NaAg2 (Fd-3m) by r2SCAN -> ρ 6.39 g/cm3, decomposition energy ΔEd (compound minus competing phases) -43 meV/atom, crystal binding energy relative to isolated atoms 2.35 eV per atom, Fermi-level density of states 0.27 per eV per atom